First-principles data

## Ru<sub>5</sub>PtAg<sub>4</sub>Cu<sub>4</sub> intermetallic in P-1
SevenNet-l3i5 (machine-learned potential) results
shear sound speed (polycrystalline): 1.874 km/s
Debye temperature Θ<sub>D</sub> from the average sound velocity: 255.7 K

## TaTi3Mo2Pt2 in I4mm
PET-OMAD-S (machine-learned potential) results
shear sound speed (polycrystalline): 2.294 km/s
Debye temperature Θ<sub>D</sub> from the average sound velocity: 307.6 K

## ordered SrBa<sub>0.5</sub>Ca<sub>1.5</sub>NSb in Fmmm
PET-OMat-S (machine-learned potential) results
shear sound speed (polycrystalline): 2.992 km/s
Debye temperature Θ<sub>D</sub> from the average sound velocity: 328.0 K

## CaH2PbO2Br2 in Cm
DFT (PBEsol) results
shear sound speed (polycrystalline): 1.580 km/s
Debye temperature Θ<sub>D</sub> from the average sound velocity: 202.2 K